First-principles data

compound; symmetry; system; method; computed band gap [eV]; experiment
cuprous chromite; C2/m, monoclinic; -; HSE03; 3.0; CuCrO2 (R-3m): band gap = 3.2 eV
LaNiSnH2; P63/mmc, hexagonal; uniaxially strained by +3% along [0001], zero transverse strain; DFT (PBE); 0.0; -